Simulation summary

Crystal; Space group; Case; Method; Remark; Result
ordered Rb0.5K0.5MgBi; P4mm; Ca substitutional on K (Ca_K), sublattice concentration 1/4; r²SCAN; -; "unit-cell edge length a 4.915 Å; lattice parameter c 8.732 Å; avg. dopant–NN distance (9 neighbors) 3.512 Å; ΔV_atom/V_atom 0.634 %"
Au4Ti; C2/m; Ru substitutional on Ti (Ru_Ti), sublattice concentration 1/6; r²SCAN; -; "unit-cell edge length a 9.209 Å; lattice parameter b 4.003 Å; lattice parameter c 6.508 Å; avg. dopant–NN distance (12 neighbors) 2.884 Å; ΔV_atom/V_atom 0.141 %"
CuO3Si; P2_1/m; Co substitutional on Cu (Co_Cu), sublattice concentration 1/6; r2SCAN+rVV10; not the ground state; "unit-cell edge length a 2.840 Å; lattice parameter b 8.620 Å; lattice parameter c 4.611 Å; avg. dopant–NN distance (4 neighbors) 1.945 Å; ΔV_atom/V_atom 1.080 %"
Bi2S3O12; C2/c; H substituting for O (site 1 of 6), 1 in 24; GGA-PBEsol; -; "unit-cell edge length a 18.04 Å; lattice parameter b 6.841 Å; lattice parameter c 8.465 Å; average nearest-neighbor distance at the doped site 1.362 Å; ΔV_atom/V_atom 6.671 %"
CdBi2; I4122; In substituting for Cd, 1 in 8; r²SCAN; -; "unit-cell edge length a 8.927 Å; lattice parameter c 5.322 Å; avg. dopant–NN distance (4 neighbors) 3.051 Å; ΔV_atom/V_atom 0.980 %"
perovskite FeO3Sr; -; K substitutional on Sr (K_Sr), sublattice concentration 1/8; r²SCAN; -; "unit-cell edge length a 3.819 Å; avg. dopant–NN distance (12 neighbors) 2.746 Å; ΔV_atom/V_atom -0.508 %"
HfSiW; Pnma; Ta substitutional on Hf (Ta_Hf), sublattice concentration 1/8; r²SCAN; -; "unit-cell edge length a 6.885 Å; lattice parameter b 3.490 Å; lattice parameter c 8.139 Å; avg. dopant–NN distance (15 neighbors) 3.054 Å; ΔV_atom/V_atom -0.870 %"
1T-HfS2; P-3m1; Au substitutional on Hf (Au_Hf), sublattice concentration 1/9; r2SCAN+rVV10; -; "unit-cell edge length a 3.617 Å; lattice parameter c 5.893 Å; avg. dopant–NN distance (6 neighbors) 2.533 Å; ΔV_atom/V_atom -0.281 %"
CuInTe2; I-42d; Ga substitutional on Cu (Ga_Cu), sublattice concentration 1/8; r²SCAN; doubtful: the k-mesh, or the interpolation on it, may be too coarse; "unit-cell edge length a 6.345 Å; lattice parameter c 12.42 Å"
ordered Ge3.5Si3.5C; P1; O substitutional on C (O_C) (next to 4 Si), sublattice concentration 1/4; r²SCAN; -; "unit-cell edge length a 3.854 Å; lattice parameter b 6.497 Å; lattice parameter c 12.42 Å; avg. dopant–NN distance (4 neighbors) 2.513 Å; ΔV_atom/V_atom 3.857 %"
B20 AlPt; -; Nb substitutional on Pt (Nb_Pt), sublattice concentration 1/16; r²SCAN; -; "unit-cell edge length a 4.905 Å; avg. dopant–NN distance (7 neighbors) 2.741 Å; ΔV_atom/V_atom 1.616 %"
AsGa3In4P6; R3m; Si substitutional on P (Si_P) (site 1 of 6), sublattice concentration 1/18; r²SCAN; -; "unit-cell edge length a 4.054 Å; lattice parameter c 70.17 Å; avg. dopant–NN distance (4 neighbors) 2.464 Å; ΔV_atom/V_atom 0.206 %"